Calculated properties

* Hf6Ti2Zr(11-20) surface in P6/mmm, 9.7 Å thick: HSEsol calculated band gap 0.0 eV
* Ag6BrClSe6Te2 in R3m: GGA-PBEsol calculated band gap 0.6 eV
* Cd3Te4Zn in P1: HSE calculated band gap 1.7 eV
* TaMoSi in Ima2, (010) surface, 6.0 Å film: HSE calculated band gap 0.0 eV
* GeSbTe3 in P21/m: rVV10 calculated band gap 0.0 eV
* Ba2CaAg2S4 in C2/m, (010) surface, 4.0 Å film: GGA-PBEsol calculated band gap 1.9 eV
* InNi2Np2(100) surface in P4/mbm, 10.5 Å thick: HSEsol (remark: not the ground state) calculated band gap 0.0 eV
* Ir4Mo5Rh(110) surface in P4/mmm, 7.7 Å thick: GGA-PBEsol calculated band gap 0.0 eV
* GeNi2V in P2_1/m: HSE calculated band gap 0.0 eV
* CrTaTi in Imma: HSE calculated band gap 0.0 eV
* Ag2Si4Y3(010) surface in C2/m, 8.4 Å thick: HSE calculated band gap 0.0 eV
* Ag3Pt(010) surface in C2/m, 7.1 Å thick: HSE calculated band gap 0.0 eV